With HSE06, we obtain for the N-N pair (N_i–N_i) in wurtzite AlN in #186 (charge -1, spin 1/2, about C1 symmetry, nucleus: Al with 4 N at 1.80 to 1.86 Å, 2.58 Å from the atom with the most spin) (remark: the isotropic part lacks core polarization) a smallest-magnitude principal component of A(²⁷Al) of 24.1 MHz, an intermediate-magnitude principal component of A(²⁷Al) of 24.8 MHz and an aluminum-27 A-tensor principal value with the largest magnitude of 33.0 MHz.